Computed values

Crystal & Space group & Functional & Result \\
\hline
Mg4As2O & I4/mmm & DFT-r2SCAN & rms displacement along one axis at 298 K (Mg) 0.107 Å; rms displacement along one axis at 298 K (As) 0.083 Å; rms displacement along one axis at 298 K (O) 0.106 Å \\
Hf2ZrN2 & R-3m & DFT-r2SCAN & rms displacement along one axis at 298 K (Hf) 0.053 Å; rms displacement along one axis at 298 K (Zr) 0.052 Å; rms displacement along one axis at 298 K (N) 0.062 Å \\